Computed values

| crystal | space group | case | theory | remark | result |
|---|---|---|---|---|---|
| a-Ta2O5 (4.7 OH/nm²) | - | H2O adsorbed on a full inhibitor layer of butanethiol (bound by BuSH + OH* → C4H9S* + H2O; 3.1 per nm²), 1.27 nm² cell, gas at 10 Pa | transition-state theory on HSE06-D3(BJ)//r2SCAN+rVV10 | r2SCAN+rVV10 missed its lab check on layers' densities and losses; one patch of a glass that a learned potential made; the slab has a lower form | common logarithm of the fraction of sites occupied by the intact molecule at equilibrium at 250 °C, disregarding reactions -5.2 |
| iPrOH adsorbed on hydroxylated anatase TiO2(001), with 4.7 terminal OH per nm² | - | coverage 0.78 per nm², intact | r2SCAN+rVV10 | the real surface's reconstruction is left out | surface distortion energy 0.44 eV; ΔE_def of the adsorbate 0.09 eV; interaction energy of the deformed adsorbate and surface -1.47 eV; E_c^nl contribution to E_ads -0.31 eV |
| OH adsorbed on Rh(111) precovered with 7.9 O per nm² | - | 1.01 nm² cell | optB88-vdW//rev-vdW-DF2 | the same calculation in rev-vdW-DF2 missed its lab check on clean surfaces; the layer rearranges into a higher form than its reference, and a lower one may exist; the search may have missed a lower arrangement of the layer | formation energy referenced to gas-phase H2O and H2 0.73 eV; change in adsorption energy relative to the clean surface (positive = weaker binding) 0.78 eV |
| the gas-phase protolysis Ga(C2H5)3 + HI → Ga(C2H5)2I + C2H6 | - | - | CCSD(T)//ωB97X-D3(BJ) | - | enthalpy change of the reaction at 298 K -167.4 kJ/mol |
| Zn-Si codoped zincblende GaN with 16.7% and 16.7% of the cations replaced, respectively | - | stress-free, one quasi-random Ga32Zn8Si8N48 cell | DFT (LDA) | not checked against measurements | lattice parameter a 4.412 Å |
| gas-phase reaction MoOBr → MoBr + O | - | - | a collision-limit estimate on ωB97M-V//PBE0-D3(BJ) with Lindemann falloff | not checked against measurements | upper bound on the rate constant as log10(k/s⁻¹), 300 °C, 100 Pa N2 -42.7 |
| In-Ga-O in the amorphous phase (In:Ga at. ratio 1:1) | - | O atom (bonded to 3 In and 1 Ga; 3.26 Å from the defect) at interstitial H (charge -1; as H on metal; nearest metals Ga at 1.6 Å, In at 1.9 Å, Ga at 2.7 Å, In at 2.9 Å and Ga at 3.0 Å) | DFT (r2SCAN) | not checked against measurements; a learned potential made the glass; usually not the lowest form at this charge; without the cell's charged background, about 0.2 eV higher per unit of positive charge; with the core hole its sign may differ | initial-state chemical shift of the O 1s binding energy from its mean in the defect-free film 0.48 eV; initial-state O 1s core-level shift (CLS) from the same atom's binding energy in the pristine structure 0.03 eV |
| CH3OH* fragmentation step giving CH3* + OH* on an Ni(111) slab | - | - | harmonic transition-state theory on r2SCAN+rVV10//rev-vdW-DF2 | the same calculation in rev-vdW-DF2 missed its lab check on barriers | lg(k_fwd/s⁻¹) at 200 °C -4.7; lg(k_fwd/s⁻¹) at 300 °C -1.7; lg(k_fwd/s⁻¹) at 400 °C 0.5; lg(k_rev/s⁻¹) at 300 °C, site-normalised, unit coverages -11.0; log₁₀ of the surface reaction probability per collision from the gas phase at 300 °C -11.5 |
| GaN | - | interstitial F atom, charge +1, atom: N with 1 F at 1.52 Å and 3 Ga at 1.96 to 2.00 Å, 1.5 Å from the defect | PBEsol ΔSCF on r2SCAN geometries | such values missed their lab check; less sure, as charge may have moved towards the hole | change in nitrogen 1s binding energy from its perfect-crystal value 2.27 eV |
| antipolar Pbca phase of HfO2 with Ba substituted on 3.12% of the cation sites and 1.56% of the O sites vacant for charge compensation | - | clamped to the polar phase's (111) plane at -1% biaxial strain, in its own lowest orientation, one quasi-random Hf31BaO63 cell | r2SCAN+rVV10 | - | CN_eff(Ba) 7.1; mean bond length at Ba sites 2.605 Å; CN_eff(Hf) 6.7; mean bond length at Hf sites 2.125 Å; CN_eff(O) 3.3; mean bond length at O sites 2.124 Å |
| amorphous InGaZnO4 | - | Zn atom (neighbours O at 1.90, 1.94, 2.10 and 2.17 Å; nearest metal Zn at 2.65 Å; 2.21 Å from the defect) at an O vacancy (charge +1; the missing O was bonded to 1 In, 1 Ga and 2 Zn; nearest metals Ga at 1.9 Å, Zn at 2.2 Å, Zn at 2.3 Å, In at 2.5 Å and Zn at 3.3 Å) | HSE06 on r2SCAN geometries | not checked against measurements; a learned potential made the glass; it may ionize in a larger cell; the isotropic part lacks core polarization; this form is never the stable one in HSE06 | zinc-67 isotropic hyperfine constant 20.0 MHz; principal ⁶⁷Zn HFCC (smallest in magnitude) 17.2 MHz; ⁶⁷Zn hyperfine tensor eigenvalue of second-largest magnitude 20.0 MHz; principal ⁶⁷Zn hyperfine coupling constant of largest magnitude 22.8 MHz |
| reaction Mo(CH2CHCH2)(Cp)* → Mo(Cp)* + CH2CHCH2* on Mo(321) | - | - | RPBE//rev-vdW-DF2 | this method puts whole depositions too far uphill | ΔE of reaction with adsorbates at infinite separation -0.25 eV |
| a Si dangling bond (backed by three C) with added H near the interface of SiO2 on 4H-SiC(1-100) | - | 0.4 Å into the 4H-SiC from interface 2 | hybrid DFT (HSE06) | one site in one model; a lower structure may be missing; the defect moves or rebonds away from this site; this method missed its lab check | dissociation energy for release of a free H atom, defect charge q = +1 in both initial and final states 1.55 eV; energy required to remove the bound H as a free atom when the Fermi level lies at the 4H-SiC valence band maximum (VBM) 1.55 eV |
| gas-phase ion-pair formation e⁻ + CH2(SiMe3)2 → (CH3)3SiCH2Si(CH2)(CH3)2⁺ (rearranged) + H⁻ + e⁻ | - | parent molecule: bis(trimethylsilyl)methane | PBE0-D3(BJ)//ωB97X-D3(BJ) | not checked against measurements | thermochemical threshold E_th(0 K) 9.33 eV |
| the aqueous oxidation of the Ge-H bond of Ge(GeH3)2F-H (a cluster model of germanium) by peracetic acid | - | 3 further explicit waters, etchant at 1 mol/L, multistep oxidation | LC-ωPBE-D3(BJ)/SMD//B3LYP-D4 | this method missed its lab check; the change with temperature is unreliable; B3LYP-D4 and ωB97M-V disagree, so the saddle may be misplaced; ωB97M-V's barriers for Ge and SiGe are far above those from measured etch rates | decadic logarithm of the Eyring–Polanyi rate per bond in s⁻¹ at 80 °C with etchant at 1 mol dm⁻³ -10.3 |
| 3-layer stack of MoSi2N4 in AbBcBbA BcCaCcB CbBaBbC stacking | - | sites lettered from the bottom, anions in capitals | optB86b-vdW | not checked against measurements | lattice const. (fixed to the 1L value) 2.903 Å; interlayer E_bind (per interface) 28.12 meV Å⁻²; electrostatic potential jump from the vacuum below to the vacuum above 137.5 mV; 2D electric polarization along the upward surface normal 1.217 pC/m |
| two-atom system of uncharged Co and Zn in free space | - | lowest electronic state found, relative to the separate atoms | scalar-relativistic MP2 | not checked against measurements | pair potential V(r) at r = 0.3 Å 5539.2 eV; pair potential V(r) at r = 0.7 Å 391.2 eV; pair potential V(r) at r = 0.8 Å 240.0 eV; pair potential V(r) at r = 0.9 Å 146.5 eV; pair potential V(r) at r = 1 Å 88.46 eV; pair potential V(r) at r = 1.1 Å 55.27 eV |
| initially bare Ru(0001), after adsorbing 23.8 F per nm² | - | 0.76 nm² cell | r2SCAN+rVV10 | a rebuilt layer, which a real surface needn't reach; from a provisional projection | back-bond strength as mean ICOHP before modification, Ru–Ru bonds that stay intact at surface Ru bonding to 1 added F -1.54 eV; post-modification mean ICOHP of surviving Ru-Ru back bonds at surface Ru bonded to 1 added F -1.60 eV |
| OH-terminated a-MoO3 (4.1 OH/nm²) as a model for molybdenum native oxide | - | reaction O-H* + MoCl5 → O-MoCl4* + HCl at a full inhibitor layer of butanethiol (bound by BuSH + OH* → C4H9S* + H2O; 4.1 per nm²), less one molecule per cell,, 1.46 nm² cell | rev-vdW-DF2//r2SCAN+rVV10 | not checked against measurements; from a constrained structure, not a true saddle; one patch of a glass that a learned potential made; the products lie above the transition state | E_TS relative to the separated reactants -0.41 eV; ΔE_TS, inhibited minus uninhibited surface, each at its best site -0.19 eV |
| [Ru(HS)(H2O)5]²⁺ complex in water | - | octahedral, doublet; ligand, in any protonation state: sulfide | B3LYP-D4/C-PCM with 12 explicit outer waters | - | mean bond length from Ru to HS 2.265 Å; average Ru–O_w bond distance 2.108 Å; number of H-bonds donated by the solute to the outer waters 10; number of H-bonds accepted from outer-shell waters 2 |
| gas-phase reaction ZrCp2Cl2 + HF → ZrCp2FCl + HCl | - | - | r2SCAN-D4//PBE0-D3(BJ) | not checked against measurements; the barrier from the reactants' complex may be much higher | single-step enthalpy barrier at 298 K from separated reactants -0.5 kJ/mol |
| gaseous GeClI | - | name: chloroiodogermylene | ωB97M-V//ωB97X-D3(BJ) | not checked against measurements | adiabatic ionization energy (AIE) 9.43 eV; adiabatic electron affinity 1.69 eV |
| CuI(110) | - | reaction Cu* + I* + HNMe2(g) → Cu vacancy + Cu(NMe2)(g) + HI(g) at a top Cu atom (originally bonded to 3 I), 1.52 nm² cell | r2SCAN+rVV10 | this method missed its lab check on which materials etch; includes a rearrangement of the surface; the vacancy's form may be peculiar to r2SCAN+rVV10 | energy of the overall reaction per atom removed 5.59 eV |
| (01-12) facet of InF3 | - | reaction In* + 3 F* + 2 Sn(acac)2(g) → In vacancy + InF(acac)2(g) + 2 SnF(acac)(g) at a top In atom (originally bonded to 6 F), 1.17 nm² cell | RPBE//r2SCAN+rVV10 | r2SCAN+rVV10 missed its lab check on which materials etch | energy of the overall reaction per atom removed 1.51 eV |
| HCl adsorbed on the clean Cu(110) surface | - | coverage 0.93 per nm², intact | RPBE | the same calculation in r2SCAN+rVV10 missed its lab check; at best metastable, as a reacted form is lower in r2SCAN+rVV10 | adsorption energy (negative if bound) -0.04 eV |
| Li single atom on freestanding 1H-MoS2 (monolayer) with a 21.8° tilt grain boundary of 5-7 dislocation cores and Mo-Mo bonds | - | at the transition state for passing through | r2SCAN+rVV10 | - | energy penalty for distorting the sheet 0.51 eV |
| thermal ALD of Ir on Ir(111) using sequential pulses of Ir(Me-amd)(CO)2, O2 and CH3OH | - | doses: 10 Pa for 2 s then 100 Pa for 10 s then 100 Pa for 10 s, with 5 s purges, Me-amd: N,N'-dimethylacetamidinate | a mean-field microkinetic model on optB88-vdW//rev-vdW-DF2 (worse than guessing on published processes) | this model missed its lab check; the model has no sink for the precursor's carbon, so any that stays limits growth; no sign that the precursor is stable; near this end, growth that counts as self-limited may still rise with the dose | top of the ALD temperature window over a 50 to 400 °C sweep 275 °C |
| otherwise H-passivated Si(001)-2×1 surface | - | reaction GaCl3(g) → GaCl2* + Cl* (dissociative adsorption; GaCl2 goes to the Ge atom and Cl to the Si atom) at the two atoms of one dimer (bare Si and bare Ge), 2.36 nm² cell | r2SCAN+rVV10 | - | Ga-Ge bond length of the newly formed bond in the product 2.40 Å; Cl-Si bond length of the newly formed bond in the product 2.11 Å |
| the reactant complex of the gas-phase ligand exchange Rh(C2H4)2Cp + AlH3 → RhH(C2H4)2 + AlH2Cp | - | singlet | ωB97X-D3(BJ) | - | length of the Rh–C bond that is cleaved in the reaction 2.19 Å; Mayer bond order for the rhodium–carbon bond that undergoes cleavage in the reaction 2.09; length of the Al–H bond that is cleaved in the reaction 1.61 Å; Mayer bond order for the aluminum–hydrogen bond that undergoes cleavage in the reaction 0.93; r_Rh–H (bond formed during the reaction) 3.41 Å; Mayer bond index of the Rh-H bond that the reaction creates 0.02 |
| gas-phase dissociation GeMe2Cl2⁺ → GeMeCl2⁺ + CH3 | - | - | ωB97M-V//ωB97X-D3(BJ) | not checked against measurements | energy of dissociation at 0 K 0.93 eV |
| hexagonal NbN | P-6m2, no. 187 | migration of the W interstitial | optB86b-vdW on r2SCAN geometries | not checked against measurements; a lower path may be missing | diffusion barrier along [001] 2.10 eV; 3D migration barrier 2.55 eV; E_sol of W at the highest saddle point (μ_W = E_bulk) 14.35 eV |
| Ge occupying a single Ru vacancy in CsCl-type RuSi, 2.2 Å below the mixed Ru–Si termination of the (110) surface | - | - | rev-vdW-DF2 | metastable, as a structure with a displaced host atom lies lower | z(Ge) − z(top atoms of clean surface) -1.96 Å; Ge off-centering distance 0.25 Å; d_min(Ge–Ru) 2.55 Å; d_min(Ge–Si) 2.63 Å; Bader effective charge of Ge 0.13 e; maximum host-atom displacement 0.48 Å |